{"formula": "reaction Rh(C2H4)2(acac)* → Rh(CH3C(O)CHC(CH2)O)(C2H4)2* + H* on Rh(211) precovered with 7.3 CO per nm²", "case": "1.78 nm² cell, acac: acetylacetonate", "xc": "rev-vdW-DF2", "remark": "this method missed its lab check on clean surfaces' barriers; it binds differently on the clean surface", "energy of the transition state less that on the clean surface, both relative to the gas [eV]": 1.38}
{"formula": "elementary step Mo(CH₂CHCHCH₂)₃* → Mo(CH₂CHCHCH₂)₂(CH₂CHCCH₂)* + H* on CH₂CHCHCH₂-covered Mo(110) with 1.7 preadsorbed CH₂CHCHCH₂ per nm²", "case": "simulation cell of 1.75 nm² in the surface plane", "xc": "rev-vdW-DF2", "remark": "this method missed its lab check on clean surfaces' barriers; the clean surface was searched harder than the layer", "energy of the transition state less that on the clean surface, both relative to the gas [eV]": 2.57}
{"formula": "reaction N2H4* → 2 NH2* on Ru(0001) precovered with 1.9 chd per nm²", "case": "1.59 nm² cell, chd: 1,3-cyclohexadiene", "xc": "RPBE//rev-vdW-DF2", "remark": "the clean surface's cell may differ in width", "energy of the transition state less that on the clean surface, both relative to the gas [eV]": 0.54}
{"formula": "elementary step HCOOH(ad) → HCOO(ad) + H(ad) on acac-modified Ir(211) (ligand density 1.6 nm⁻²)", "case": "1.82 nm² cell, acac: acetylacetonate", "xc": "optB88-vdW//rev-vdW-DF2", "remark": "the same calculation in rev-vdW-DF2 missed its lab check on clean surfaces' barriers; the layer has a lower arrangement that the search missed; counts from the reactant's rearranged layer; the top may be too high, as its layer is in a higher form than the reactant's; the search may have missed a lower arrangement of the layer; the clean surface's cell may differ in width", "energy of the transition state less that on the clean surface, both relative to the gas [eV]": 0.15}
{"formula": "MoI₄* + Si* → MoI₃* + SiI* on Si-terminated Mo₃Si(110) with a Si precoverage of 8.9 per nm²", "case": "simulation cell of 1.35 nm² in the surface plane", "xc": "rev-vdW-DF2", "remark": "this method missed its lab check on clean surfaces' barriers; the clean surface's value is doubtful", "energy of the transition state less that on the clean surface, both relative to the gas [eV]": 1.60}